{"formula": "Ga5N4As", "sg": "Imm2", "xc": "HSE", "DOS within ~0.2 eV of EF [states/eV per atom]": 0.030}
{"formula": "ZrNiSi", "sg": "No. 186", "xc": "r²SCAN", "DOS within ~0.2 eV of EF [states/eV per atom]": 0.240, "direction-averaged Drude plasma frequency [eV]": 1.714, "unscreened plasma energy in the basal plane [eV]": 1.890, "ħω_p,c [eV]": 1.294, "direction-averaged resistivity scaling figure of merit (ρ0λ) [10⁻¹⁶ Ω m²]": 52.65, "in-plane ρ0 × λ (⊥ c) [10⁻¹⁶ Ω m²]": 50.62}